First-principles data

compound & symmetry & theory & result \\
\hline
Fe$_{6}$OF$_{11}$ & P1 & r²SCAN+U & stiffness matrix element C$_{45}$ -1.6 GPa; stiffness matrix element C$_{46}$ -4.9 GPa; stiffness matrix element C$_{56}$ 23.0 GPa \\
Sc$_{2}$GaS & Cmcm & r²SCAN & stiffness matrix element C$_{11}$ 139 GPa; stiffness matrix element C$_{12}$ 47.2 GPa; stiffness matrix element C$_{13}$ 77.9 GPa; stiffness matrix element C$_{22}$ 233 GPa; stiffness matrix element C$_{23}$ 36.7 GPa; stiffness matrix element C$_{33}$ 154 GPa \\